Computed values

crystal, space group, case, method, remark, electron effective mass [m_0]
Hf2Zr2TiO10, R-3m, -, r2SCAN+rVV10, -, 3.42
cubic perovskite AgTaO3, -, -1% (001) biaxial strain, DFT (LDA), -, 0.33
tetragonal ordered BeTe0.5S0.5, P-4m2, -, DFT (LDA), doubtful, 0.35
orthorhombic tantalum niobium oxide TaNbO5, Pmn2_1, -, DFT (PBEsol), -, 0.54
tetragonal ordered Cd0.5Zn0.5Se, P-4m2, +2% (001) biaxial strain, AM05, -, 0.07
cubic CsSnBr3, -, +2% strain applied along the [110] axis, WC, -, 0.13
Sr2HfTiO6, Pmm2, +3% biaxial strain in the (001) plane, SCAN, -, 1.07
rhombohedral Cs4TiGeCl12, R-3m, -, DFT (PBEsol), doubtful, 2.42
beta-quartz GeO2, -, -, DFT (PBE), -, 0.37
monoclinic ordered Ge0.5Si2.5N4, Pm, "+2% strain along the [100] axis, no transverse cell relaxation", DFT (PBE), -, 0.45
orthorhombic magnesium zinc selenide MgZn2Se3, Imm2, -, DFT (PBEsol), -, 0.12
trigonal scandium indium nitride Sc5InN6, P-3m1, -, DFT (PBEsol), doubtful: the gap is so narrow that the bands may be inverted, 0.32
trigonal ordered Si0.5Ge0.5, P3m1, -1% (10-10) biaxial strain, DFT (r2SCAN), -, 0.28
orthorhombic ordered W0.25Mo0.75S2, Imm2, +1.2% (010) biaxial strain, DFT (LDA), doubtful, 0.61
trigonal ordered SnS1.75Se0.25, P3m1, +1.5% strain applied along the [0001] axis, PBEsol+D3(BJ), -, 0.34
tetragonal Li3PS4, I-42m, -, DFT (r2SCAN), -, 1.14